Calculated properties

MACE-MPA-0 (machine-learned potential) run on Cd₂HfSnO₆ (space group R3, No. 146), (0001)-plane biaxial strain: -3% finished: mean atomic volume = 12.6 Å3/atom
r2SCAN run on Cs₂TiSe₃ (space group Cmcm, No. 63), (010)-plane biaxial strain: -1% finished: lowest ω_opt(Γ) (< 0 if imaginary) = 27.78 cm⁻¹
SCAN+rVV10 run on LuScIn₂N₄ (space group R3̄m, No. 166) finished: mean atomic volume = 12.4 Å3/atom
PBEsol run on HfTiW (space group Imma, No. 74) finished: ρ(300 K) = 73.1 micro-ohm cm
LDA run on Ca₂ZrO₄ (space group Pbam, No. 55) (remark: doubtful: it includes the strain energy of another functional's geometry) finished: ΔHf = -3.65 eV atom⁻¹
PBEsol+D3(BJ) run on chalcopyrite ZnGeAs2 (space group I-42d), -3% uniaxial strain along [100] finished: ΔE vs. the undeformed cell = 4.425 meV atom⁻¹, σ (uniaxial, tension positive) = -2.076 GPa
HISS run on Y₂ZnAl₆ (space group C2/m, No. 12) finished: mean atomic volume = 19.1 Å3/atom
SevenNet-0 (machine-learned potential) run on InWN₃ (space group R3c, No. 161) finished: mean atomic volume = 12.2 Å3/atom
r2SCAN+rVV10 run on Ba₄PbTeSe₄ (space group I4/m, No. 87) finished: me* = 0.45 mₑ
MACE-MPA-0 (machine-learned potential) run on CaAl₂Te₄ (space group P4/nbm, No. 125) finished: ΔHf = -0.82 eV atom⁻¹
LDA run on CuAl7 (space group P4/mmm), on the lattice of AgAl7 (remark: doubtful) finished: N(E) within ~0.2 eV of EF = 0.369 states/eV per atom
r2SCAN+rVV10 run on Y₂O (space group P6₃mc, No. 186) finished: mean atomic volume = 20.4 Å3/atom